compound, space group, theory, remark, formation energy [eV/atom], experimental value
Hf6CuTe2, "P-62m, hexagonal", r2SCAN, -, -0.42, -
PbSn2Te3, "Immm, orthorhombic", r²SCAN+rVV10+SOC, doubtful: it includes the strain energy of another functional's geometry, -0.31, -
ZrCu2Ga, "Fm-3m, cubic", SevenNet-0 (machine-learned potential), -, -0.31, -
YNi4ZnSn2, "R-3m, rhombohedral", GAM, doubtful: it includes the strain energy of another functional's geometry, -0.31, -
Mg3HfAu4, "P4/mmm, tetragonal", PBEsol, -, -0.57, -
GaAl4B3P8, Cm, r2SCAN, -, -0.37, -
Ti3RePd10Cu2, "Pmmm, orthorhombic", BEEF-vdW, doubtful: it includes the strain energy of another functional's geometry, -0.22, -
Cd2OSe, "Cmc2_1, orthorhombic", HSE06, doubtful: it includes the strain energy of another functional's geometry, -0.80, -
Hf4IrRh3As4, P-43m, LDA, -, -0.96, -
RhCu2In, "I-4m2, tetragonal", r2SCAN, -, -0.15, -
gallium phosphide, "P4_2/mnm, tetragonal", LDA, doubtful: it includes the strain energy of another functional's geometry, -0.30, "GaP (sphalerite, F-43m): formation enthalpy = -24.8 kcal/mol, or -0.538 eV/atom (298 K, from cell with red phosphorus, emf)"
K10PdPtAg2O4, I4/mmm, PBEsol, -, -0.65, -